Formula; Case; Method; Remark; Mean ICOHP in the starting surface of the silicon–silicon back bonds that remain intact, surface Si subsequently bonded to 1 added Cl [eV]; ICOHP_avg,after of retained Si–Si back bonds for surface Si coordinated by 1 added Cl [eV]
Si(100)-(2×1):H (one H on each dimer atom) after adsorbing 1.7 HCl per nm²; 1.18 nm² surface cell; r2SCAN+rVV10; "a rebuilt layer, which a real surface needn't reach; from a provisional projection"; -5.35; -5.32